Crystal & Symmetry & System & Method & Remark & ⁴⁷Ti quadrupolar coupling constant [MHz] \\
\hline
anatase titanium(IV) oxide & I41/amd & point defect Cu_Ti, charge -2, spin 1/2, about C2v symmetry, nucleus: Ti with 6 O at 1.85 to 2.01 Å, 3.72 Å from the atom with the most spin, mean of 2 alike & DD-PBE0 on HSE06 geometries & not checked against measurements & -15.5 \\